Calculated properties

crystal & space group & functional & remark & result \\
\hline
PdIn31S32 & Cm & r²SCAN & the magnetic order is undecided & magnetization M 0.02 μB per atom \\
Ag4Ga3Rh(SO4)8 & C2/m & r²SCANh & - & enthalpy of formation -1.39 eV atom⁻¹ \\